First-principles data

Formula, Space group, System, Functional, Remark, Result
SrY₂F₈, "P4/mmm, tetragonal", -, r²SCAN, -, formation energy -4.37 eV/atom
Co₂HfZr₂S₈, "C2/m, monoclinic", -, r²SCAN, "doubtful: a missing or small moment may come from starting with too little spin, or none", formation energy -1.25 eV/atom
PbBi₂HfO₆, "R3, rhombohedral", lattice fixed to that of CaBi₂HfO₆, WC, -, calculated band gap 2.08 eV
CoPd₄Zn, "P4/mmm, tetragonal", pressure: 12 GPa, PBEsol, -, lattice constant a 2.704 Å; lattice constant c 10.61 Å; density 11.77 g/cm³; mean distance to the nearest neighbour 2.543 Å; shortest distance from Co to its first shell of neighbours 2.531 Å; longest distance from Co to its first shell of neighbours 2.704 Å
Pb₃ZnS₄, "P4/mmm, tetragonal", -, r²SCAN, -, density 6.845 g/cm³; mean distance to the nearest neighbour 2.637 Å; lattice constant a 4.147 Å; lattice constant c 11.50 Å; mean distance from the Zn site to its 6 nearest neighbours 2.757 Å
Mn2AgSnS4, I-42m, -, MACE-MPA-0 (machine-learned potential), -, formation energy -0.42 eV/atom
FeCoNi₁₄, "Amm2, orthorhombic", -, optPBE-vdW, -, density of states within about 0.4 eV of the Fermi level 1.415 states/eV per atom; spin polarisation near the Fermi level -60.34 %; largest spin moment on one atom 2.670 μB
Sc₄Pt₂PdCu, "R3̄m, rhombohedral", -, r²SCAN, -, lattice constant a 4.633 Å; lattice constant c 22.71 Å; density 8.729 g/cm³; mean distance to the nearest neighbour 2.821 Å
CdSnSeTe, -, "two-dimensional crystal, in-plane εxx = εyy = +2%", WC, doubtful, ionization energy 5.20 eV
Hg₇S₂Te₅, "R3m, rhombohedral", pressure: 0.5 GPa, Stillinger-Weber (force field), -, volume 30.6 Å³/atom
WCo₇, "Fm3̄m, cubic", -, HSE06, -, density of states within about 0.2 eV of the Fermi level 0.445 states/eV per atom; spin polarisation near the Fermi level 48.70 %; largest spin moment on one atom 1.906 μB
Sc₂NO, "R3̄m, rhombohedral", -, SevenNet-l3i5 (machine-learned potential), -, formation energy -2.54 eV/atom
Pt₁₂AlSi₃, "P4/mmm, tetragonal", -, r²SCAN, -, density of states within about 0.4 eV of the Fermi level 0.372 states/eV per atom
BaP₃, "P2₁/c, monoclinic", -, PBEsol, -, volume 24.2 Å³/atom
LaZnPS, "R3̄m, rhombohedral", -, B3PW91, -, calculated smallest direct gap 1.265 eV
Co3Ni2Cu2, R3m, at 9 GPa, r²SCAN, -, change in volume -4.084 %